Relaxed structures from a DFT study of the aqueous oxidation of the Si-Si bond of Si(SiH3)(OH)2-SiH3 (a cluster model of silicon) by H2O2; 2 further explicit waters, multistep oxidation

They can include metastable forms and fragments. Learned potentials proposed many of the starting structures.

The reactants' complex (14 H, 6 O and 3 Si atoms, singlet), relaxed in B3LYP-D4 in a continuum of water:
23
pbc="F F F"
O 1.319 -0.765 -0.095
Si 0.472 0.088 1.042
O -1.161 0.063 0.711
Si 0.927 -0.997 3.082
Si 1.04 2.374 0.995
O -1.754 -0.177 -2.448
O -1.981 1.048 -1.722
O 0.949 0.052 -2.689
O -2.308 -2.068 -0.444
H 1.252 -0.474 -1.037
H -2.136 -1.563 -1.271
H 0.47 -2.413 3.034
H 2.385 -0.982 3.376
H 0.219 -0.313 4.197
H 0.21 3.155 1.95
H 2.47 2.557 1.362
H 0.833 2.927 -0.372
H 1.401 -0.468 -3.372
H -1.722 0.8 -0.797
H 1.221 0.972 -2.847
H -1.755 -2.862 -0.512
H -1.575 -0.815 0.489
H -0.778 -0.138 -2.632

The products' complex (14 H, 6 O and 3 Si atoms, singlet), relaxed in B3LYP-D4 in a continuum of water:
23
pbc="F F F"
O 0.714 0.64 1.763
Si 0.073 1.299 0.418
O -1.569 1.05 0.328
Si 0.617 3.573 0.399
Si 1.693 -0.349 -1.762
O 0.595 0.559 -0.94
O 0.492 -1.977 2.135
O -2.424 -1.222 -1.013
O -0.407 -2.904 -0.246
H 0.621 -0.346 1.929
H -2.13 1.355 1.058
H 2.093 3.75 0.419
H 0.04 4.261 1.585
H 0.079 4.217 -0.829
H 2.641 0.553 -2.46
H 2.442 -1.221 -0.827
H 0.973 -1.172 -2.759
H -2.396 -1.02 -1.96
H -0.175 -2.188 2.806
H -2.178 -0.38 -0.567
H -1.15 -2.328 -0.558
H 0.135 -2.353 1.287
H -0.778 -3.798 -0.205

An intermediate (14 H, 6 O and 3 Si atoms, singlet), relaxed in B3LYP-D4 in a continuum of water:
23
pbc="F F F"
O 0.389 0.126 -1.486
Si -0.231 0.941 -0.087
O 0.48 2.44 -0.71
Si 1.069 1.028 1.897
Si -2.464 1.7 -0.225
O -1.747 -1.375 -0.322
O -0.763 -0.719 0.539
O 0.906 -2.75 0.82
O 1.658 -2.034 -1.442
H 0.754 0.735 -2.146
H 0.248 3.234 -0.207
H 0.814 0.002 2.947
H 0.894 2.36 2.549
H 2.516 0.928 1.541
H -2.547 3.147 0.139
H -2.991 1.61 -1.62
H -3.437 0.991 0.654
H -1.229 -1.584 -1.121
H 0.264 -1.982 0.883
H 1.413 -2.427 -0.487
H 1.571 -2.606 1.511
H 1.308 -2.638 -2.12
H 1.126 -1.126 -1.506

An intermediate (14 H, 6 O and 3 Si atoms, singlet), relaxed in B3LYP-D4 in a continuum of water:
23
pbc="F F F"
O 0.629 1.141 -0.379
Si -0.831 -0.478 -0.533
O -0.194 -0.527 -2.086
Si 0.474 -1.552 1.1
Si -2.336 1.252 0.012
O -1.658 -2.934 -1.128
O -2.154 -1.619 -0.72
O 3.058 0.443 -1.363
O 1.142 2.269 2.036
H 0.554 3.02 2.215
H -0.619 -1.18 -2.662
H 0.6 -0.683 2.303
H 1.852 -1.808 0.596
H -0.095 -2.851 1.555
H -3.726 0.775 0.242
H -2.374 2.25 -1.093
H -1.89 1.957 1.243
H -1.938 -3.492 -0.38
H 1.515 0.913 -0.765
H 3.061 0.408 -2.333
H 3.2 -0.477 -1.088
H 0.805 1.557 0.505
H 0.922 1.618 2.722
